Simulation summary

Task: estimate the r2SCAN+rVV10 result for KPu₄S₈ (potassium plutonium sulfide) (C2/m).
Answer: average volume per atom 32.3 A^3/atom

Q: What does r²SCAN give for Ca₂YMgO (calcium yttrium magnesium oxide) (P4/mmm)?
A: The average volume per atom is 24.1 A^3/atom.